According to MACE-MPA-0 (machine-learned potential), Co4NiPt4Cu (space group Cm, monoclinic) (at 6 gigapascals) has an atomic volume of 12.9 Å3/atom.